DFT results

When a free-standing (010) film of 8 cation layers cut from polar orthorhombic (Pca21) ZrO2 (polar axis c, with 2 × (O replaced by 2 F) on each face per 27 Å² cell) is calculated with r2SCAN+rVV10 (remark: not checked against measurements), the spacing between cation layers 1 and 2 (counted from the surface, mean of both faces) is 2.566 Å, the spacing between cation layers 2 and 3 (counted from the surface, mean of both faces) is 2.660 Å, the spacing between cation layers 3 and 4 (counted from the surface, mean of both faces) is 2.393 Å and the spacing between cation layers 4 and 5 (counted from the surface, mean of both faces) is 2.695 Å.
We ran r2SCAN+rVV10 on a free-standing HfO2 slab (parent phase: tetragonal P42/nmc, orientation: (112), cation layers: 8) (indexed on a 3.6 × 3.6 × 5.2 Å cell, with 1 HCl taken up on each face per 36 Å² cell) (remark: not checked against measurements; it may have no barrier to the lower form; only metastable) and found that its spacing between cation layers 1 and 2 (counted from the surface, mean of both faces) is 1.667 Å, its spacing between cation layers 2 and 3 (counted from the surface, mean of both faces) is 1.857 Å, its spacing between cation layers 3 and 4 (counted from the surface, mean of both faces) is 1.814 Å and its spacing between cation layers 4 and 5 (counted from the surface, mean of both faces) is 1.790 Å.
When an isolated slab with 8 metal-atom layers built from bulk P21/c Hf0.5Zr0.5O2 in the (011) orientation (Hf and Zr in alternate planes, with 1 × (O replaced by NH) on each face per 38 Å² cell) is calculated with r2SCAN+rVV10 (remark: not checked against measurements; sensitive to the arrangement of H), the spacing between cation layers 1 and 2 (counted from the face with the higher vacuum level) is 1.299 Å, the spacing between cation layers 2 and 3 (counted from the face with the higher vacuum level) is 2.252 Å, the spacing between cation layers 3 and 4 (counted from the face with the higher vacuum level) is 1.497 Å, the spacing between cation layers 4 and 5 (counted from the face with the higher vacuum level) is 2.169 Å, the spacing between cation layers 5 and 6 (counted from the face with the higher vacuum level) is 1.496 Å and the spacing between cation layers 6 and 7 (counted from the face with the higher vacuum level) is 2.237 Å.